{"formula": "Nb4Sr2O7", "sg": "I4/mmm, no. 139", "xc": "r2SCAN", "mean atomic volume [Å³/atom]": 13.8}
{"formula": "Hf3BN", "sg": "Pnma", "xc": "r2SCAN", "E_form [eV atom⁻¹]": -1.17}
{"formula": "CdGe2I2Br4", "sg": "P-3m1, no. 164", "xc": "r2SCAN+D4", "⟨γ⟩_Wulff [J/m^2]": 0.14, "largest {hkl} Wulff area fraction [%]": 36, "flatness of the equilibrium crystal shape": 1.87, "equilibrium crystal shape (ECS) elongation": 1, "particle sphericity from the Wulff construction": 0.89, "formation energy at a particle size of 5 nm [eV atom⁻¹]": -0.593}
{"formula": "Hf7Sr16GeO32", "sg": "P2/m, no. 10", "case": "treated as non-magnetic", "xc": "PBE0", "computed electronic band gap [eV]": 6.26}
{"formula": "Nb6Si7As5", "sg": "P4mm", "xc": "r2SCAN", "mean atomic volume [Å³/atom]": 16.1}
{"formula": "(100)-oriented AuHf2P3O12 surface", "sg": "C2, no. 5", "xc": "r2SCAN", "VBM depth below vacuum [eV]": 7.48}
{"formula": "Li2Ca2MgSiN4", "sg": "P21/m", "xc": "r2SCAN", "mass density [g cm⁻³]": 2.94, "energy above the lowest-energy combination of other phases [meV atom⁻¹]": 35, "E_coh [eV atom⁻¹]": 4.36}
{"formula": "(001)-oriented Hf4N5 surface", "sg": "I4/m, no. 87", "xc": "BEEF-vdW, on RPBE's structures", "adsorption energy ΔE_H calculated with the BEEF-vdW functional [eV]": 0.07, "OH adsorption energy (BEEF-vdW) [eV]": -1.44, "BEEF-vdW adsorption energy of H relative to that of OH [eV]": 1.51}